First-principles data

Ti3AlCN MAX phase [P-3m1]; DFT (r2SCAN); atomic volume: 12 Å3/atom
VO2(R); hybrid DFT (HSE06); calculated bandgap: 1.9 eV [observed: VO2 (P21/c): band gap 0.7 eV (300 K)]